First-principles data

Within one-shot HSE06 on r2SCAN+rVV10 orbitals and geometries, a substrate-free ZrO2 film 4 cation layers thick, cut parallel to the (001) plane of the tetragonal P42/nmc crystal (indices for (a, b, c) = (3.6, 3.6, 5.2) Å, 2 H2O(ads) per 26 Å² on each side) (remark: not checked against measurements; it may have no barrier to the lower form; sensitive to the arrangement of H; only metastable) is found to have a change in ionisation energy from the bare film (from the bulk band edge, mean of both faces) of -2.62 eV.